Relaxed structures from a DFT study of these cases:
- MoO2Cl2 adsorbed on bare Cu(110)
- the reaction MoO2Cl2 → MoO2Cl* + Cl* on bare Cu(110)

They can include metastable forms and reference structures, such as a clean host or a free molecule. Learned potentials proposed many of the starting structures, and made any amorphous part.

A slab (Cl2Cu72MoO2), relaxed in r2SCAN+rVV10 with the first 24 atoms held:
77
Lattice="10.07 0 0 0 10.6809 0 0 0 25" pbc="T T F"
Cu 1.259 1.78 6
Cu 3.776 1.78 6
Cu 6.294 1.78 6
Cu 8.811 1.78 6
Cu 1.259 5.34 6
Cu 3.776 5.34 6
Cu 6.294 5.34 6
Cu 8.811 5.34 6
Cu 1.259 8.901 6
Cu 3.776 8.901 6
Cu 6.294 8.901 6
Cu 8.811 8.901 6
Cu 0 0 7.259
Cu 2.518 0 7.259
Cu 5.035 0 7.259
Cu 7.552 0 7.259
Cu 0 3.56 7.259
Cu 2.518 3.56 7.259
Cu 5.035 3.56 7.259
Cu 7.552 3.56 7.259
Cu 0 7.121 7.259
Cu 2.518 7.121 7.259
Cu 5.035 7.121 7.259
Cu 7.552 7.121 7.259
Cu 1.266 1.768 8.523
Cu 3.775 1.769 8.52
Cu 6.284 1.774 8.492
Cu 8.816 1.776 8.494
Cu 6.284 5.347 8.492
Cu 8.816 5.345 8.494
Cu 1.266 5.353 8.523
Cu 3.775 5.351 8.52
Cu 1.26 8.901 8.519
Cu 3.782 8.901 8.524
Cu 6.287 8.901 8.541
Cu 8.811 8.901 8.505
Cu 0.027 3.56 9.736
Cu 5.019 3.56 9.744
Cu 7.546 3.56 9.729
Cu -0.001 0.001 9.801
Cu 7.546 0.01 9.754
Cu 2.521 3.56 9.76
Cu -0.001 7.12 9.801
Cu 2.523 7.131 9.773
Cu 5.035 7.129 9.814
Cu 7.546 7.111 9.754
Cu 2.523 10.67 9.773
Cu 5.035 10.673 9.815
Cu 6.279 1.799 11.017
Cu 8.838 1.824 11.002
Cu 6.279 5.322 11.017
Cu 8.838 5.297 11.002
Cu 8.817 8.901 11.008
Cu 1.259 1.773 11.081
Cu 3.775 1.772 11.079
Cu 1.259 5.348 11.081
Cu 3.775 5.349 11.079
Cu 1.241 8.901 11.093
Cu 3.78 8.901 11.079
Cu 6.318 8.901 11.142
Cu 2.496 0.004 12.21
Cu 7.601 0.102 12.153
Cu 0.012 3.561 12.202
Cu 2.519 3.561 12.209
Cu 5.032 3.56 12.194
Cu 7.554 3.56 12.169
Cu 7.601 7.019 12.153
Cu 2.496 7.117 12.21
Cu 5.019 0.039 12.323
Cu 10.066 0.012 12.308
Cu 5.019 7.082 12.323
Cu 10.066 7.109 12.308
Mo 6.375 8.901 13.818
Cl 8.473 7.283 14.209
O 5.4 7.485 14.18
O 5.4 10.316 14.18
Cl 8.473 10.518 14.209

A slab (Cl2Cu72MoO2), relaxed in r2SCAN+rVV10 with the first 24 atoms held:
77
Lattice="10.07 0 0 0 10.6809 0 0 0 25" pbc="T T F"
Cu 1.259 1.78 6
Cu 3.776 1.78 6
Cu 6.294 1.78 6
Cu 8.811 1.78 6
Cu 1.259 5.34 6
Cu 3.776 5.34 6
Cu 6.294 5.34 6
Cu 8.811 5.34 6
Cu 1.259 8.901 6
Cu 3.776 8.901 6
Cu 6.294 8.901 6
Cu 8.811 8.901 6
Cu 0 0 7.259
Cu 2.518 0 7.259
Cu 5.035 0 7.259
Cu 7.552 0 7.259
Cu 0 3.56 7.259
Cu 2.518 3.56 7.259
Cu 5.035 3.56 7.259
Cu 7.552 3.56 7.259
Cu 0 7.121 7.259
Cu 2.518 7.121 7.259
Cu 5.035 7.121 7.259
Cu 7.552 7.121 7.259
Cu 1.258 1.776 8.496
Cu 3.781 1.769 8.502
Cu 6.292 1.769 8.512
Cu 8.811 1.772 8.52
Cu 1.265 5.347 8.508
Cu 8.81 5.348 8.504
Cu 3.776 5.353 8.5
Cu 6.289 5.352 8.506
Cu 1.266 8.898 8.52
Cu 6.289 8.898 8.513
Cu 8.812 8.897 8.51
Cu 3.773 8.902 8.555
Cu 2.52 3.555 9.737
Cu 5.039 3.551 9.743
Cu 7.555 3.558 9.743
Cu 10.063 3.57 9.737
Cu 2.514 0.002 9.781
Cu 0.006 7.117 9.759
Cu 2.519 7.123 9.812
Cu 5.027 7.133 9.799
Cu 7.554 7.119 9.796
Cu 0.006 10.674 9.765
Cu 5.03 10.671 9.808
Cu 7.552 10.676 9.763
Cu 1.235 1.816 11.02
Cu 3.786 1.775 11.039
Cu 1.266 5.32 11.044
Cu 3.786 5.315 11.023
Cu 6.298 5.32 11.017
Cu 8.808 5.333 11.047
Cu 6.307 8.899 11.033
Cu 6.3 1.779 11.059
Cu 8.809 1.8 11.057
Cu 1.252 8.887 11.064
Cu 8.815 8.884 11.068
Cu 3.756 8.904 11.178
Cu 7.582 0.012 12.192
Cu 10.036 0.027 12.192
Cu 2.427 0.12 12.229
Cu 2.521 3.548 12.184
Cu 5.039 3.548 12.187
Cu 7.554 3.556 12.198
Cu 10.066 3.569 12.201
Cu 0.006 7.086 12.183
Cu 5.111 0.036 12.309
Cu 2.523 7.037 12.296
Cu 5.049 7.078 12.262
Cu 7.585 7.1 12.29
Mo 3.594 9.16 13.837
Cl 6.31 6.969 14.132
O 2.243 10.246 14.084
O 5.095 9.996 14.152
Cl 2.717 7.087 14.607

A slab (Cl2Cu72MoO2), relaxed in r2SCAN+rVV10 with the first 24 atoms held:
77
Lattice="10.07 0 0 0 10.6809 0 0 0 25" pbc="T T F"
Cu 1.259 1.78 6
Cu 3.776 1.78 6
Cu 6.294 1.78 6
Cu 8.811 1.78 6
Cu 1.259 5.34 6
Cu 3.776 5.34 6
Cu 6.294 5.34 6
Cu 8.811 5.34 6
Cu 1.259 8.901 6
Cu 3.776 8.901 6
Cu 6.294 8.901 6
Cu 8.811 8.901 6
Cu 0 0 7.259
Cu 2.518 0 7.259
Cu 5.035 0 7.259
Cu 7.552 0 7.259
Cu 0 3.56 7.259
Cu 2.518 3.56 7.259
Cu 5.035 3.56 7.259
Cu 7.552 3.56 7.259
Cu 0 7.121 7.259
Cu 2.518 7.121 7.259
Cu 5.035 7.121 7.259
Cu 7.552 7.121 7.259
Cu 1.264 1.773 8.52
Cu 3.776 1.78 8.536
Cu 6.289 1.787 8.521
Cu 8.811 1.78 8.516
Cu 1.253 5.332 8.503
Cu 3.78 5.336 8.49
Cu 6.297 5.334 8.506
Cu 8.818 5.326 8.524
Cu 1.256 8.907 8.506
Cu 3.772 8.906 8.491
Cu 6.3 8.91 8.503
Cu 8.805 8.916 8.524
Cu 2.51 7.119 9.734
Cu 5.043 7.123 9.734
Cu 7.566 7.113 9.747
Cu 10.057 7.128 9.747
Cu 5.031 0.001 9.756
Cu 7.535 0.019 9.814
Cu 10.064 -0.001 9.766
Cu 0.017 3.541 9.814
Cu 2.522 3.559 9.756
Cu 5.034 3.576 9.814
Cu 7.559 3.561 9.765
Cu 2.519 10.665 9.814
Cu 1.253 5.365 11.026
Cu 3.788 5.369 11.013
Cu 6.317 5.352 11.04
Cu 1.236 8.889 11.042
Cu 3.764 8.872 11.015
Cu 6.3 8.876 11.027
Cu 1.267 1.73 11.054
Cu 3.777 1.779 11.105
Cu 6.285 1.831 11.056
Cu 8.811 1.781 11.091
Cu 8.842 5.334 11.08
Cu 8.781 8.907 11.08
Cu 2.53 3.622 12.157
Cu 7.602 3.59 12.206
Cu 2.512 7.128 12.185
Cu 5.041 7.112 12.185
Cu 7.559 7.104 12.204
Cu 10.064 7.136 12.204
Cu 5.026 10.617 12.157
Cu 10.02 10.652 12.206
Cu 7.513 0.015 12.306
Cu 0.04 3.545 12.308
Cu 5.107 3.719 12.368
Cu 2.445 10.526 12.366
Mo 3.78 1.777 13.708
Cl 5.896 0.349 14.182
O 2.778 0.388 14.212
Cl 1.646 3.219 14.175
O 4.759 3.184 14.212

A slab (Cl2Cu72MoO2), relaxed in r2SCAN+rVV10 with the first 24 atoms held:
77
Lattice="10.07 0 0 0 10.6809 0 0 0 25" pbc="T T F"
Cu 1.259 1.78 6
Cu 3.776 1.78 6
Cu 6.294 1.78 6
Cu 8.811 1.78 6
Cu 1.259 5.34 6
Cu 3.776 5.34 6
Cu 6.294 5.34 6
Cu 8.811 5.34 6
Cu 1.259 8.901 6
Cu 3.776 8.901 6
Cu 6.294 8.901 6
Cu 8.811 8.901 6
Cu 0 0 7.259
Cu 2.518 0 7.259
Cu 5.035 0 7.259
Cu 7.552 0 7.259
Cu 0 3.56 7.259
Cu 2.518 3.56 7.259
Cu 5.035 3.56 7.259
Cu 7.552 3.56 7.259
Cu 0 7.121 7.259
Cu 2.518 7.121 7.259
Cu 5.035 7.121 7.259
Cu 7.552 7.121 7.259
Cu 1.263 1.792 8.525
Cu 3.771 1.789 8.518
Cu 6.285 1.787 8.489
Cu 8.823 1.788 8.492
Cu 1.254 5.337 8.52
Cu 3.777 5.346 8.52
Cu 6.294 5.344 8.51
Cu 8.816 5.338 8.54
Cu 1.261 8.888 8.52
Cu 3.767 8.88 8.536
Cu 6.282 8.899 8.493
Cu 8.823 8.9 8.48
Cu 0.026 0.007 9.739
Cu 7.554 0.007 9.717
Cu 7.556 7.146 9.74
Cu 5 10.674 9.737
Cu 7.561 3.549 9.75
Cu 2.516 3.569 9.768
Cu 5.034 3.561 9.796
Cu 10.068 3.567 9.831
Cu 2.509 7.105 9.78
Cu 5.04 7.118 9.826
Cu 10.066 7.107 9.806
Cu 2.517 10.675 9.767
Cu 6.264 1.725 10.985
Cu 8.827 1.753 11.018
Cu 6.307 5.332 11.006
Cu 6.259 8.953 11.004
Cu 8.84 8.951 10.976
Cu 1.242 1.805 11.096
Cu 3.761 1.785 11.066
Cu 1.252 5.326 11.07
Cu 3.798 5.339 11.09
Cu 8.783 5.344 11.129
Cu 1.275 8.886 11.071
Cu 3.797 8.862 11.122
Cu 7.492 3.428 12.15
Cu 7.561 7.336 12.143
Cu 2.517 0.001 12.203
Cu 5.018 0.006 12.203
Cu 2.506 3.565 12.206
Cu 2.558 7.097 12.219
Cu 0.011 10.677 12.193
Cu 7.552 10.674 12.166
Cu 4.999 3.531 12.289
Cu 0.017 7.129 12.278
Cu 10.043 3.542 12.401
Cu 5.114 7.06 12.395
Mo 8.273 5.412 13.748
O 6.744 6.5 13.681
Cl 6.382 3.61 14.145
O 9.322 4.02 14.144
Cl 9.845 7.075 14.504

A slab (Cl2Cu72MoO2), relaxed in r2SCAN+rVV10 with the first 24 atoms held:
77
Lattice="10.07 0 0 0 10.6809 0 0 0 25" pbc="T T F"
Cu 1.259 1.78 6
Cu 3.776 1.78 6
Cu 6.294 1.78 6
Cu 8.811 1.78 6
Cu 1.259 5.34 6
Cu 3.776 5.34 6
Cu 6.294 5.34 6
Cu 8.811 5.34 6
Cu 1.259 8.901 6
Cu 3.776 8.901 6
Cu 6.294 8.901 6
Cu 8.811 8.901 6
Cu 0 0 7.259
Cu 2.518 0 7.259
Cu 5.035 0 7.259
Cu 7.552 0 7.259
Cu 0 3.56 7.259
Cu 2.518 3.56 7.259
Cu 5.035 3.56 7.259
Cu 7.552 3.56 7.259
Cu 0 7.121 7.259
Cu 2.518 7.121 7.259
Cu 5.035 7.121 7.259
Cu 7.552 7.121 7.259
Cu 1.259 1.771 8.504
Cu 3.78 1.77 8.51
Cu 6.292 1.767 8.5
Cu 8.808 1.767 8.503
Cu 3.775 5.346 8.497
Cu 1.26 5.352 8.52
Cu 6.296 5.351 8.502
Cu 8.808 5.351 8.511
Cu 1.262 8.903 8.51
Cu 3.784 8.905 8.524
Cu 8.807 8.904 8.51
Cu 6.29 8.9 8.553
Cu 0.005 3.564 9.739
Cu 2.513 3.55 9.736
Cu 5.036 3.563 9.736
Cu 7.551 3.566 9.743
Cu 0.003 0 9.792
Cu 2.524 0 9.761
Cu 2.526 7.132 9.768
Cu 5.031 7.121 9.781
Cu 7.547 7.128 9.807
Cu 10.066 7.127 9.764
Cu 5.04 10.676 9.816
Cu 7.541 10.67 9.796
Cu 1.26 1.79 11.041
Cu 3.784 1.796 11.049
Cu 6.298 1.796 11.028
Cu 8.822 1.806 11.005
Cu 3.75 5.303 11.018
Cu 6.298 5.343 11.04
Cu 8.822 8.908 11.035
Cu 1.255 5.323 11.056
Cu 8.818 5.336 11.052
Cu 1.26 8.919 11.073
Cu 3.78 8.916 11.079
Cu 6.292 8.888 11.188
Cu 2.52 0.037 12.187
Cu 0.001 3.565 12.196
Cu 2.513 3.551 12.2
Cu 5.037 3.568 12.186
Cu 7.555 3.568 12.183
Cu 4.942 6.999 12.222
Cu 0.022 7.109 12.197
Cu 2.475 7.094 12.195
Cu 0.041 0.026 12.29
Cu 5.031 0.099 12.319
Cu 7.592 0.058 12.253
Cu 7.612 7.09 12.288
Mo 5.954 8.758 13.828
Cl 8.836 0.302 14.117
O 4.725 7.544 14.09
O 5.393 10.384 14.196
Cl 7.901 7.624 14.535

A slab (Cl2Cu72MoO2), relaxed in r2SCAN+rVV10 with the first 24 atoms held:
77
Lattice="10.07 0 0 0 10.6809 0 0 0 25" pbc="T T F"
Cu 1.259 1.78 6
Cu 3.776 1.78 6
Cu 6.294 1.78 6
Cu 8.811 1.78 6
Cu 1.259 5.34 6
Cu 3.776 5.34 6
Cu 6.294 5.34 6
Cu 8.811 5.34 6
Cu 1.259 8.901 6
Cu 3.776 8.901 6
Cu 6.294 8.901 6
Cu 8.811 8.901 6
Cu 0 0 7.259
Cu 2.518 0 7.259
Cu 5.035 0 7.259
Cu 7.552 0 7.259
Cu 0 3.56 7.259
Cu 2.518 3.56 7.259
Cu 5.035 3.56 7.259
Cu 7.552 3.56 7.259
Cu 0 7.121 7.259
Cu 2.518 7.121 7.259
Cu 5.035 7.121 7.259
Cu 7.552 7.121 7.259
Cu 1.253 1.771 8.517
Cu 3.768 1.773 8.489
Cu 6.305 1.771 8.493
Cu 8.815 1.768 8.524
Cu 3.765 5.342 8.492
Cu 6.305 5.342 8.479
Cu 1.25 5.361 8.536
Cu 8.814 5.353 8.519
Cu 1.259 8.896 8.52
Cu 3.776 8.897 8.51
Cu 6.298 8.903 8.541
Cu 8.806 8.905 8.52
Cu 2.483 3.566 9.736
Cu 5.037 3.553 9.716
Cu 7.579 3.553 9.739
Cu 5.038 7.095 9.74
Cu 2.516 0 9.796
Cu 5.043 0.012 9.75
Cu 0 3.566 9.766
Cu 2.521 7.123 9.826
Cu 7.549 7.134 9.805
Cu 10.061 7.136 9.779
Cu 7.55 10.675 9.831
Cu 10.068 10.672 9.768
Cu 3.748 1.836 10.985
Cu 6.308 1.809 11.019
Cu 3.74 5.288 11.001
Cu 6.324 5.289 10.972
Cu 3.789 8.909 11.005
Cu 1.244 1.775 11.065
Cu 8.794 1.755 11.096
Cu 1.279 5.38 11.121
Cu 8.828 5.356 11.071
Cu 1.282 8.902 11.09
Cu 6.265 8.896 11.129
Cu 8.804 8.914 11.07
Cu 4.975 0.131 12.149
Cu 5.046 6.899 12.144
Cu 0.001 3.559 12.202
Cu 2.5 3.554 12.202
Cu 5.035 3.572 12.165
Cu 7.564 3.565 12.193
Cu 0.042 7.144 12.219
Cu 10.058 10.675 12.205
Cu 2.482 0.03 12.288
Cu 7.569 7.113 12.279
Cu 7.525 0.017 12.4
Cu 2.598 7.183 12.397
O 4.218 7.74 13.674
Mo 5.749 8.828 13.748
O 6.802 10.218 14.14
Cl 3.863 10.63 14.146
Cl 7.316 7.162 14.505

A slab (Cl2Cu72MoO2), relaxed in r2SCAN+rVV10 with the first 24 atoms held:
77
Lattice="10.07 0 0 0 10.6809 0 0 0 25" pbc="T T F"
Cu 1.259 1.78 6
Cu 3.776 1.78 6
Cu 6.294 1.78 6
Cu 8.811 1.78 6
Cu 1.259 5.34 6
Cu 3.776 5.34 6
Cu 6.294 5.34 6
Cu 8.811 5.34 6
Cu 1.259 8.901 6
Cu 3.776 8.901 6
Cu 6.294 8.901 6
Cu 8.811 8.901 6
Cu 0 0 7.259
Cu 2.518 0 7.259
Cu 5.035 0 7.259
Cu 7.552 0 7.259
Cu 0 3.56 7.259
Cu 2.518 3.56 7.259
Cu 5.035 3.56 7.259
Cu 7.552 3.56 7.259
Cu 0 7.121 7.259
Cu 2.518 7.121 7.259
Cu 5.035 7.121 7.259
Cu 7.552 7.121 7.259
Cu 1.258 1.772 8.52
Cu 3.771 1.774 8.502
Cu 6.291 1.777 8.495
Cu 8.815 1.783 8.492
Cu 1.263 5.342 8.506
Cu 6.292 5.344 8.495
Cu 8.809 5.34 8.499
Cu 3.779 5.354 8.515
Cu 1.257 8.904 8.517
Cu 3.783 8.897 8.52
Cu 6.295 8.903 8.544
Cu 8.808 8.896 8.517
Cu 2.52 3.565 9.747
Cu 5.025 3.555 9.74
Cu 5.024 0.009 9.785
Cu 7.556 0.008 9.765
Cu 0.01 3.567 9.776
Cu 7.551 3.552 9.772
Cu 0.005 7.116 9.754
Cu 2.52 7.125 9.761
Cu 5.047 7.128 9.798
Cu 7.542 7.117 9.791
Cu 2.523 10.669 9.765
Cu 10.06 10.667 9.781
Cu 3.759 1.789 11.035
Cu 6.288 1.789 11.034
Cu 8.83 1.802 10.997
Cu 1.267 5.322 11.045
Cu 6.293 5.295 11.011
Cu 8.817 5.326 11.013
Cu 1.252 1.801 11.057
Cu 3.787 5.346 11.058
Cu 1.262 8.89 11.077
Cu 3.787 8.886 11.081
Cu 6.298 8.948 11.115
Cu 8.804 8.861 11.066
Cu 0.019 0.007 12.217
Cu 2.478 0.018 12.191
Cu 7.62 0.076 12.2
Cu 2.53 3.564 12.195
Cu 5.021 3.551 12.184
Cu 0.019 7.09 12.185
Cu 2.517 7.098 12.201
Cu 4.957 0.09 12.282
Cu 0.029 3.569 12.294
Cu 7.53 3.55 12.273
Cu 7.585 7.001 12.267
Cu 5.043 7.056 12.285
O 6.359 7.288 13.845
Mo 6.312 9.098 13.753
Cl 8.797 3.554 14.115
O 4.909 10.037 14.161
Cl 8.266 10.256 14.417
